Si DB with Si_2O backbonding near the HfSiO$_4$/Si(001) interface (0.7 Å into the Si from interface 1, the upper (001) face of Si against HfSiO4, total charge +1, reaction: Si-H + H on an anion → bare Si + H2) was studied in r2SCAN meta-GGA (remark: one path at one site in one model; the reactants have a lower arrangement; only H's modes are counted, with one too many at the saddle; the same calculation in HSE06 missed its lab check), where its ΔZPE of the forward barrier for H equals -0.110 eV, its zero-point energy of the transition state minus that of the reactant state, with deuterium equals -0.078 eV, its ZPE correction to the reverse activation energy (H) equals 0.051 eV, its zero-point vibrational energy correction to the reverse activation barrier, deuterium isotope equals 0.036 eV, its ΔE$_{ZPE}$ (reaction, H) equals -0.161 eV and its ZPE correction to the reaction energy (D) equals -0.114 eV.
Within r2SCAN meta-GGA, an intact Si–O bond near the interface of amorphous SiO$_2$ on a β-Ga$_2$O$_3$(-201) substrate (1.7 Å into the amorphous SiO2 from interface 1, total charge 0, reaction: Si-O + a free H atom → Si• + H-O) (remark: one path at one site in one model; the bonds that change differ from those named; an end point may not be fully relaxed; a higher saddle may be missing; more than one step, with one saddle converged; the path dips below its start; the path dips below its end; the reactants have a lower arrangement; only H's modes are counted; not checked against measurements) is found to have a ΔZPE of the forward barrier for H of -0.025 eV, a zero-point energy of the transition state minus that of the reactant state, with deuterium of -0.017 eV, a ZPE correction to the reverse activation energy (H) of -0.194 eV, a zero-point vibrational energy correction to the reverse activation barrier, deuterium isotope of -0.137 eV, a ΔE$_{ZPE}$ (reaction, H) of 0.170 eV and a ZPE correction to the reaction energy (D) of 0.120 eV.
Within r2SCAN meta-GGA, O vacancy near the amorphous La$_2$O$_3$/amorphous SiO$_2$ interface (0.3 Å into the amorphous SiO2 from interface 1, total charge 0, reaction: the O vacancy + H2 → 2 H on its cations) (remark: one path at one site in one model; the H2 is bound to the site; the start is hardly a minimum; only H's modes are counted, with one too many at the saddle; not checked against measurements) is found to have a ΔZPE of the forward barrier for H of -0.013 eV, a zero-point energy of the transition state minus that of the reactant state, with deuterium of -0.009 eV, a ZPE correction to the reverse activation energy (H) of -0.006 eV, a zero-point vibrational energy correction to the reverse activation barrier, deuterium isotope of -0.004 eV, a ΔE$_{ZPE}$ (reaction, H) of -0.007 eV and a ZPE correction to the reaction energy (D) of -0.005 eV.
Within r2SCAN meta-GGA, a Ga dangling bond (backed by three As) near the interface of Al2O3 on In0.5Ga0.5As(110) (0.8 Å into the In0.5Ga0.5As from interface 2, the lower (110) face of In0.5Ga0.5As against Al2O3, total charge 0, reaction: Ga• + H2O → Ga-OH + H) (remark: one path at one site in one model; the released atom ends up bonded, not free; the reactants have a lower arrangement; the products have a lower arrangement; only H's modes are counted; not checked against measurements) is found to have a ΔZPE of the forward barrier for H of -0.207 eV, a zero-point energy of the transition state minus that of the reactant state, with deuterium of -0.146 eV, a ZPE correction to the reverse activation energy (H) of -0.087 eV, a zero-point vibrational energy correction to the reverse activation barrier, deuterium isotope of -0.061 eV, a ΔE$_{ZPE}$ (reaction, H) of -0.120 eV and a ZPE correction to the reaction energy (D) of -0.085 eV.
the reaction Co(CO)2(NO)* → Co(CO)2* + NO* on Co/Si-terminated CoSi2(110) was studied in rev-vdW-DF2, where its change in forward activation energy on including zero-point energy equals 0.01 eV.
Within r2SCAN meta-GGA, a Si dangling bond (backed by three Si, a model of the Pb1 centre) near the interface of SiO$_2$ on Si(001), model 3 (1.0 Å into the Si from interface 1, total charge -1, reaction: Si-H → bare Si + H in a nearby bond) (remark: one path at one site in one model; the bonds that change differ from those named; only H's modes are counted; the same calculation in HSE06 missed its lab check) is found to have a ΔZPE of the forward barrier for H of -0.140 eV, a zero-point energy of the transition state minus that of the reactant state, with deuterium of -0.099 eV, a ZPE correction to the reverse activation energy (H) of -0.104 eV, a zero-point vibrational energy correction to the reverse activation barrier, deuterium isotope of -0.074 eV, a ΔE$_{ZPE}$ (reaction, H) of -0.036 eV and a ZPE correction to the reaction energy (D) of -0.025 eV.
near-interfacial oxygen vacancy in the Al$_2$O$_3$/Al$_{0.25}$Ga$_{0.75}$N(0001) system (4.8 Å into the amorphous Al2O3 from interface 1, the Ga face, (0001), of Al0.25Ga0.75N against Al2O3, total charge +2, reaction: H in the O vacancy + H on a nearby anion → the vacancy + H2) was studied in r2SCAN meta-GGA (remark: one path at one site in one model; only H's modes are counted, with one too many at the saddle; not checked against measurements), where its ΔZPE of the forward barrier for H equals -0.139 eV, its zero-point energy of the transition state minus that of the reactant state, with deuterium equals -0.098 eV, its ZPE correction to the reverse activation energy (H) equals -0.032 eV, its zero-point vibrational energy correction to the reverse activation barrier, deuterium isotope equals -0.023 eV, its ΔE$_{ZPE}$ (reaction, H) equals -0.107 eV and its ZPE correction to the reaction energy (D) equals -0.076 eV.